We ran ωB97X-D3(BJ) on gaseous Si(NEt2)2 (name: bis(diethylamido)silicon) and found that its Si Hirshfeld charge is 0.15 e and its Hirshfeld charge on each diethylamido ligand is -0.07 e.
We ran optB88-vdW//r2SCAN+rVV10 on the reaction [C2H5O]* + Ru(EtCp)2 → EtCp* + [C2H5O]Ru(EtCp) (Ru(EtCp)2 = bis(ethylcyclopentadienyl)ruthenium) at a full inhibitor layer of ethanol (bound by EtOH → C2H5O* + ½ H2; 6.7 per nm²) on TiN (100), bare (A = 1.78 nm² per cell) (remark: not checked against measurements; from a constrained structure, not a true saddle) and found that its ΔE‡ relative to the separated reactants is 7.95 eV and its reaction barrier from the adsorbed state is 8.77 eV.
When migration of the chlorine interstitial in Ta2N (space group P-31m) (at rest Cl takes a site of N and pushes that atom out, at the highest saddle for diffusion within the (001) plane, Cl next to 6 Ta and 4 N) is calculated with r2SCAN, the energy ħω of the lower of the two Cl modes transverse to the diffusion path (frozen lattice) is 44 meV and the higher vibrational energy ħω of Cl perpendicular to the migration path (host atoms fixed) is 59 meV.
When the reaction Pt(CO)2(OH2)(g) + e⁻ → Pt(CO)(OH2)(g) + CO⁺(g) + 2e⁻ is calculated with PBE0-D3(BJ)//ωB97X-D3(BJ) (remark: not checked against measurements), the 0 K thermochemical limit for the reaction is 15.07 eV.
We ran RPBE on r2SCAN geometries on silicon-site ruthenium in MoSi2 (space group I4/mmm) (remark: not checked against measurements; may not be converged with the cell's size) and found that its Ru impurity formation energy, referenced to bulk Ru and bulk Si is 3.22 eV.
When the reaction Mo(C6H6)2* + O* → Mo(C6H6)* + cyclo[CH(O)CHCHCHCHCH]* on Mo(110) precovered with 9.1 O per nm² (in-plane cell area 1.75 nm²) is calculated with optB88-vdW//rev-vdW-DF2 (remark: the same calculation in rev-vdW-DF2 missed its lab check on clean surfaces' barriers; the barrier may be far too high, as the path may not begin at the reactant's lowest pose; a lower path, on which other bonds change too, may exist; DFT didn't follow the whole path), the E_act vs. separately adsorbed reactants is 1.52 eV.
We ran RPBE ΔSCF on r2SCAN+rVV10 geometries on an O atom (bonded to O, and to Ir of the surface; one of 2 alike) of intact adsorbed O2 on clean (111) surface of iridium (surface concentration Γ = 0.98 nm⁻²) and found that its O 1s XPS peak position on a Fermi-referenced binding-energy scale calibrated with one measured line is 530.84 eV.
We ran r2SCAN on a Zn atom (bonded to 4 O; 3.71 Å from the defect) at an O vacancy (charge 0; the missing O was bonded to 2 Ga and 2 Zn; nearest metals Ga at 1.6 Å, Ga at 1.7 Å, Zn at 2.6 Å, Zn at 2.8 Å and Zn at 3.3 Å) in amorphous Ga-Zn-O with Ga:Zn = 1:2 (remark: such values missed their lab check; a learned potential made the glass; includes a lasting rearrangement of the glass) and found that its ⁶⁷Zn quadrupole coupling constant (C_Q) is 19.5 MHz and its electric-field-gradient (EFG) asymmetry η is 0.65.
When the reaction Si-H* + hexyne → Si-(hexyne·H)* (hexyne = 3-hexyne) on Si(100) (2×1) reconstructed surface with every dimer atom capped by one H (A = 1.18 nm² per cell) is calculated with ωB97M-V//r2SCAN+rVV10 (remark: not checked against measurements), the ΔE_rxn (separated reactants → adsorbed products) is -2.12 eV.
When the aqueous cleavage of the In-Sb bond of In(OH)2(H2O)-SbH2 (a cluster model of InSb) by HCl (3 further explicit waters, etchant at 1 mol/L, its parts already together, a path on which the metal first binds the new group) is calculated with LC-ωPBE-D3(BJ)/SMD//B3LYP-D4 (remark: this method missed its lab check; the change with temperature is unreliable; the metal has fewer neighbors than in many solids, so may react far more easily than its film; the metal may hold too few waters; ωB97M-V's barriers on metals are below measured ones), the log10(k_Eyring/s⁻¹) per bond at 80 °C with 1 mol/L pre-associated etchant is -4.7.
When an H atom (neighbours Ga at 1.61 Å (which has 4 O); nearest O at 2.60 and 2.75 Å) at an O vacancy holding one H (charge +1; as H on metal; the missing O was bonded to 3 Ga; nearest metals Ga at 1.9 Å, Ga at 2.4 Å, Ga at 2.6 Å, Ga at 3.0 Å and Zn at 3.3 Å) in amorphous Ga-Zn-O with Ga:Zn = 2:1 is calculated with LAK on r2SCAN geometries (remark: such values missed their lab check, which had only other elements; a learned potential made the glass; includes a lasting rearrangement of the glass), the ²H NMR quadrupolar coupling parameter C_Q is 0.066 MHz and the electric-field-gradient (EFG) asymmetry η is 0.13.
When the surface reaction CH2C(O)CHC(CH)O_ads → CH2C(O)CHCO_ads + CH_ads over Rh(111) is calculated with optB88-vdW//rev-vdW-DF2 (remark: the same calculation in rev-vdW-DF2 missed its lab check), the forward barrier Ea,fwd, referenced to the adsorbed reactant is 0.60 eV.
When the gas-phase reaction SiMe2(NMe2)2 + NH3 → SiMe2(NH2)(NMe2) + HNMe2 is calculated with transition-state theory on CCSD(T)//PBE0-D3(BJ) (remark: not checked against measurements; the barrier from the reactants' complex may be much higher), the log10 k_eff (s⁻¹) per molecule at 100 Pa co-reactant pressure and 200 °C is -13.6, the log10 k_eff (s⁻¹) per molecule at 100 Pa co-reactant pressure and 300 °C is -10.9 and the log10 k_eff (s⁻¹) per molecule at 100 Pa co-reactant pressure and 400 °C is -8.9.
We ran LC-ωPBE-D3(BJ)/SMD//B3LYP-D4 on the aqueous cleavage of the Si-As bond of Si(OH)3-AsH2 (a cluster model of arsenic-doped silicon) by HF (3 further explicit waters, etchant at 1 mol/L, an alternative to the lowest path found, associative path) (remark: this method missed its lab check) and found that its overall free-energy barrier ΔG‡ (25 °C, largest climb from the reactants or any earlier minimum) is 59.8 kJ mol⁻¹.
When anatase TiO2 with 2 Al for Ti and 1 O vacancy in 8 formula units (lowest arrangement found, (001) film at -2% biaxial strain, space group P1, the ideal anatase cell's axes a ≤ b) is calculated with PBEsol on r2SCAN+rVV10 geometries (remark: this method missed its lab check; the anatase cell is partly reconstructed; functionals give different forms of the anatase cell), the ε∞,aa is 6.00, the relative permittivity at optical frequencies for E ∥ b is 6.06 and the high-frequency dielectric constant along c is 5.86.
We ran HSE06 on r2SCAN geometries on an In atom (bonded to 5 O; 3.22 Å from the defect) at interstitial H (charge -1; as H on metal; nearest metals Zn at 1.6 Å, Zn at 2.0 Å, Ga at 2.5 Å, In at 3.2 Å and In at 3.2 Å) in In-Ga-Zn oxide (amorphous, 4:2:3 metal atomic ratio) (remark: such values missed their lab check, which had only other elements; a learned potential made the glass; usually not the lowest form at this charge) and found that its C_Q(¹¹⁵In) is -141 MHz.
When a surface O atom (bonded to Al, and to Si of the adsorbate; level with the adsorbate-free surface's top heavy atom) beside reacted SiCl4 (split into Cl3Si (on O) and Cl (with no bond to the surface)) on AlN(10-10) with 1 ML of OH on Al and 1 ML of H on N (1 ML = one per top-layer atom of that element) (surface concentration Γ = 1.08 nm⁻²) is calculated with HSE06 ΔSCF on r2SCAN+rVV10 geometries (remark: its lab check passed, but had no case like this; the surface is metastable, as it has a lower form; other products may be lower), the O 1s core ionization energy (relative to the vacuum level of the surface with no adsorbate, calibrated using one experimental peak) is 536.04 eV.
When W on Ga's site with added H near the interface of amorphous Al2O3 on amorphous InGaZnO4 (0.5 Å into the amorphous InGaZnO4 from interface 1) is calculated with HSE06 (remark: one site in one model; the passivant doesn't stay bonded at the defect; this method missed its lab check), the isotropic hyperfine coupling constant A_iso of the 183W nucleus with the most spin density, charge state +3 is -129.7 MHz.
We ran RPBE//rev-vdW-DF2 on cyclo[C(C(CH2)2)CH(O)CHC(C)CHCH](ads) on Ru(0001) (remark: the same calculation in rev-vdW-DF2 missed its lab check) and found that its ΔEf (vs. CH4(g), H2O(g), H2(g)) is 12.87 eV.
We ran r2SCAN with HSE06 band edges on titanium-site carbon in rhombohedral BaTiO3 (remark: a further charge may be stable) and found that its minimum stable charge state is 0.00 e.
When Al vacancy in Mo3Al (space group Pm-3n) is calculated with PBEsol + dilute-defect thermodynamics (remark: the same calculation in r2SCAN missed its lab check on diffusion in compounds), the effective defect formation energy E_f,eff from the local Arrhenius slope of concentration at 300 °C, stoichiometric compound is 3.14 eV, the effective defect formation energy E_f,eff from the local Arrhenius slope of concentration at 300 °C, off-stoichiometric with 0.2 at.% excess Al is 4.15 eV and the effective defect formation energy E_f,eff from the local Arrhenius slope of concentration at 300 °C, off-stoichiometric with 0.2 at.% excess Mo is 2.13 eV.
We ran r2SCAN+rVV10 on the HCHO/β-Si3N4(0001) adsorption system with site densities of 6.0 per nm² for NH2 and 6.0 per nm² for NH (molecularly adsorbed at 0.67 per nm²) (remark: at best metastable, as a reacted form is lower in r2SCAN+rVV10) and found that its min. nonbonded d(C···N), C in adsorbate, N in surface is 2.73 angstrom, its maximum adsorption-induced C–O bond length change is 0.008 angstrom and its maximum adsorption-induced C–H bond length change is -0.005 angstrom.
We ran HSE06 on r2SCAN geometries on an O atom (neighbours Ga at 1.81 Å (which has 4 O), Zn at 1.86 Å (3 O), In at 2.44 Å (4 O); 3.69 Å from the defect) at an O vacancy holding one H (charge -1; as H on metal; the missing O was bonded to 2 In and 1 Ga; nearest metals Ga at 1.7 Å, In at 2.6 Å, Ga at 3.2 Å, Zn at 3.3 Å and In at 3.5 Å) in InGaZnO4 (amorphous, low density, 4.75 g/cm³) (remark: such values missed their lab check; a learned potential made the glass; it may ionize in a larger cell; metals trap two of the electrons, and in HSE06 such forms are almost never as stable as charge +1) and found that its oxygen-17 quadrupolar coupling C_Q is -6.87 MHz and its electric-field-gradient (EFG) asymmetry η is 0.42.
We ran r2SCAN+rVV10 on a periodic stack of TiO2 and ZrO2 (100) layers sharing one rutile lattice (alternating 3 and 3 cation layers, zero stress, space group P2, axes of the ideal rutile cell) (remark: this method missed its lab check; the cell is polar, so this may be a frozen ferroelectric's response; undoped rutile TiO2 comes out much too soft) and found that its soft-mode frequency (E ∥ a) is 169 cm-1, its soft phonon frequency for polarization along b is 189 cm-1, its wavenumber of the soft transverse optical phonon polarised along c is 274 cm-1, its proportion of the ionic dielectric response along a arising from the soft phonon is 0.15, its soft-mode fraction of the ionic dielectric constant along b is 0.70 and its Δε_soft/ε_ion along c is 0.51.